compound	space group	theory	result
KF₂	P4/mmm	DFT-PBE	V/N 19.9 A^3/atom
KAuI3	C2/m	DFT-PBE	enthalpy of formation -0.67 eV/atom